formula & symmetry & functional & energy of mixing from InAlZnO4 and ScAlZnO4 in the R3m structure [meV/atom] \\
\hline
ScInAl$_{2}$Zn$_{2}$O$_{8}$ & Pm, monoclinic & PBE & 11.68 \\